Computed values

Formula & Case & Method & Remark & Result \\
\hline
H-covered 3C-SiC(001)-2×1 & reaction AlCH3(g) + H* → AlH(CH3)* (insertion in a surface bond) at a surface Si atom, 1.52 nm² cell & r²SCAN+rVV10 & not checked against measurements & precursor-state adsorption energy before reaction (negative = bound) -0.57 eV; energy of the product relative to the separated reactants -1.84 eV \\
bare Pt(111) & Ti atom (in Cl3Ti; bonded to 3 Cl, and to 3 Pt of the surface) of the adsorbed product of the step TiCl4 → TiCl3* + Cl*, coverage 0.94 per nm² & r²SCAN ΔSCF on r²SCAN+rVV10 geometries & not checked against measurements; the program warned about the relaxation's electronic state; the product may have lower forms; less sure for a transition metal in a compound & E$_{B}$(Ti 2p3/2) + Φ(adsorbate-free surface) − E$_{B}$(Ti 2p3/2 of Ti bonded to 4 Cl in gas-phase TiCl$_{4}$) -3.67 eV; initial-state Ti 2p3/2 binding energy shift (vs. Ti bound to 4 Cl in gaseous TiCl$_{4}$, work function of the adsorbate-free surface added) -0.39 eV; final-state (FS) term of the Ti 2p3/2 CLS (ref. Ti bound to 4 Cl in TiCl$_{4}$ gas, adsorbate-free surface WF added) -3.28 eV \\
near-interfacial V_O defect with one N atom added, a-Al$_{2}$O$_{3}$ on a-InGa$_{3}$Zn$_{2}$O$_{8}$ & 1.2 Å into the amorphous Al2O3 from interface 1 & HISS & one site in one model; shallow levels aren't counted; the passivant doesn't stay bonded at the defect; includes a wider rearrangement of the stack; a more oxidized form may be more stable; a charge that is stable in HSE06 wasn't tried in r2SCAN & stable charge state at the VBM of amorphous InGa$_{3}$Zn$_{2}$O$_{8}$ 5 e \\
CuCl$_{2}$(001) slab & reaction Cu* + 2 Cl* + 2 H(Me2amd)(g) → Cu vacancy + Cu(Me2amd)2(g) + 2 HCl(g) (Me2amd = N,N'-dimethylacetamidinate) at a top Cu atom (originally bonded to 4 Cl), 1.67 nm² cell & r²SCAN+rVV10 & this method missed its lab check on which materials etch; a lower magnetic state may exist & net reaction energy per atom removed 4.16 eV \\